Calculations on Co-site Ni (NiCo) (next to 9 Co and 3 Ir) in AgCo2Ir [R-3m, No. 166] (6.25% Ni) with DFT-PBEsol yield an a-axis lattice constant of 2.654 Å, a unit-cell edge length c of 51.35 Å, an average bond length at the dopant site (12 nearest neighbors) of 2.578 Å and a volume change per atom of 0.051 %. Calculations on Ga-site Al (AlGa) in Cu2Ga2ScY [P-3m1, No. 164] (1 in 12) with DFT (r2SCAN) yield an a-axis lattice constant of 4.262 Å, a unit-cell edge length c of 6.800 Å, an average bond length at the dopant site (3 nearest neighbors) of 2.451 Å and a volume change per atom of 0.251 %. Calculations on O-site H (HO) (site 1 of 9) in breyite (monocalcium silicate) [P-1, No. 2] (1 in 36) with DFT-PBEsol yield an a-axis lattice constant of 6.653 Å, a lattice parameter b of 6.681 Å, a unit-cell edge length c of 9.354 Å, an average nearest-neighbor distance at the doped site of 1.516 Å and a volume change per atom of 0.818 %. With DFT (r2SCAN), we obtain for Ag-site Na (NaAg) in chalcopyrite silver selenogallate [I-42d, No. 122] (1 in 10) an a-axis lattice constant of 6.055 Å, a unit-cell edge length c of 10.94 Å, an average bond length at the dopant site (4 nearest neighbors) of 2.771 Å and a volume change per atom of 0.772 %. Calculations on C4Si2TiW [P3m1, No. 156] with DFT (r2SCAN) yield an a-axis lattice constant of 3.158 Å, a unit-cell edge length c of 10.81 Å, a density ρ of 5.974 g/cc, a mean nearest-neighbor separation of 1.928 Å and a shortest nearest-neighbor distance of 1.851 Å. With DFT (r2SCAN), we obtain for Pb substituting for Mg in Mg2YPd5 [I4/mmm] (1 in 8) an a-axis lattice constant of 4.201 Å, a unit-cell edge length c of 15.14 Å, an average bond length at the dopant site (12 nearest neighbors) of 2.861 Å and a volume change per atom of 1.556 %. Calculations on O-site As (AsO) in α-gallium sesquioxide (1 in 24) with hybrid DFT (HSE06) yield an a-axis lattice constant of 5.079 Å, a unit-cell edge length c of 13.65 Å, an average bond length at the dopant site (4 nearest neighbors) of 2.310 Å and a volume change per atom of 5.578 %. Calculations on Si-site Al (AlSi) (site 1 of 2) in C6Nb3Si2W [P3m1, No. 156] (1 in 6) with DFT (r2SCAN) yield an a-axis lattice constant of 3.257 Å, a unit-cell edge length c of 16.72 Å, an average bond length at the dopant site (4 nearest neighbors) of 2.080 Å and a volume change per atom of 0.713 %. Calculations on Ta substituting for Ag in AgAlS2 [P3m1] (1 in 9) with DFT (r2SCAN) yield an a-axis lattice constant of 3.514 Å, a unit-cell edge length c of 6.917 Å, an average bond length at the dopant site (4 nearest neighbors) of 2.561 Å and a volume change per atom of 0.802 %. Calculations on Co2Ga2Ge [P-3m1, No. 164] with DFT (r2SCAN) yield an a-axis lattice constant of 3.953 Å, a unit-cell edge length c of 4.907 Å, a density ρ of 8.250 g/cc, a mean nearest-neighbor separation of 2.402 Å and a shortest nearest-neighbor distance of 2.379 Å. Calculations on AsCd4P2Rb [R-3m, No. 166] with DFT (r2SCAN) yield an a-axis lattice constant of 4.410 Å and a unit-cell edge length c of 37.11 Å. Calculations on tantalum tetratelluride [C2/c, No. 15] with DFT (r2SCAN) yield an a-axis lattice constant of 9.355 Å, a lattice parameter b of 9.370 Å and a unit-cell edge length c of 6.926 Å. With DFT (r2SCAN), we obtain for In substituting for Zn (site 1 of 2) in HgZn3S4 [Pmn21] (1 in 12) an a-axis lattice constant of 7.857 Å, a lattice parameter b of 6.805 Å, a unit-cell edge length c of 6.473 Å, an average bond length at the dopant site (4 nearest neighbors) of 2.490 Å and a volume change per atom of 3.029 %. Calculations on Ag5MgSc4 [P4/mmm, No. 123] with DFT (r2SCAN) yield an a-axis lattice constant of 3.369 Å and a unit-cell edge length c of 17.27 Å. Calculations on CGe3Si3Sn [R3m, No. 160] with DFT (r2SCAN) yield an a-axis lattice constant of 3.831 Å and a unit-cell edge length c of 37.63 Å. Calculations on Ga-site Al (AlGa) in BiGaO6Te [P312, No. 149] (1 in 6) with DFT (r2SCAN) yield an a-axis lattice constant of 5.149 Å, a unit-cell edge length c of 5.011 Å, an average bond length at the dopant site (6 nearest neighbors) of 1.916 Å and a volume change per atom of -0.518 %. With DFT (r2SCAN), we obtain for La-site Y (YLa) in La2Ni3Ru [R-3m, No. 166] (1 in 8) an a-axis lattice constant of 5.136 Å, a unit-cell edge length c of 13.11 Å, an average bond length at the dopant site (16 nearest neighbors) of 3.059 Å and a volume change per atom of -0.715 %. Calculations on zircon-type yttrium vanadate with DFT-PBEsol yield an a-axis lattice constant of 7.108 Å and a unit-cell edge length c of 6.239 Å. As measured, it has a = 7.119, c = 6.29 Å (single crystal, 300 K). Calculations on BaPtIn3 [I4mm] with DFT (r2SCAN) yield an a-axis lattice constant of 4.819 Å, a unit-cell edge length c of 11.65 Å, a density ρ of 8.306 g/cc, a mean nearest-neighbor separation of 2.880 Å and a shortest nearest-neighbor distance of 2.671 Å. Calculations on Mg-site Na (Na(Mg)) in MgO2V [I41/amd, No. 141] (1 in 8) with DFT (r2SCAN) yield an a-axis lattice constant of 6.020 Å, a unit-cell edge length c of 8.499 Å, an average bond length at the dopant site (6 nearest neighbors) of 2.199 Å and a volume change per atom of 0.265 %. Calculations on Ge-site Pd (PdGe) in magnesium germanium diphosphide [I-42d, No. 122] (1 in 10) with DFT (r2SCAN) yield an a-axis lattice constant of 5.798 Å, a unit-cell edge length c of 10.47 Å, an average bond length at the dopant site (4 nearest neighbors) of 2.320 Å and a volume change per atom of -0.281 %. Calculations on Y-site Ca (CaY) (site 1 of 2) in CY3 [Immm, No. 71] (1 in 27) with DFT (r2SCAN) yield an a-axis lattice constant of 3.610 Å, a lattice parameter b of 5.043 Å, a unit-cell edge length c of 11.41 Å, an average bond length at the dopant site (2 nearest neighbors) of 2.638 Å and a volume change per atom of 0.387 %. Calculations on vanadium-site Li (Li(V)) in zircon-type lutetium vanadate (1 in 6) with DFT-PBEsol yield an a-axis lattice constant of 7.016 Å, a unit-cell edge length c of 6.188 Å, an average bond length at the dopant site (4 nearest neighbors) of 1.837 Å and a volume change per atom of 0.464 %. Calculations on As-site Si (SiAs) in Ag2AsBa2Sb [P-6m2, No. 187] (1 in 4) with DFT (r2SCAN) yield an a-axis lattice constant of 4.727 Å, a unit-cell edge length c of 9.309 Å, an average bond length at the dopant site (3 nearest neighbors) of 2.590 Å and a volume change per atom of 0.514 %.